1. h-BN [P63/mmc], N_B, at the measured lattice, charge +2, atom: B with 3 N at 1.41 to 1.52 Å, 2.5 Å from the defect: r2SCAN ΔSCF (remark: such values missed their lab check, which had only other elements) initial-state part of the B 1s shift (relative to the perfect crystal) 2.77 eV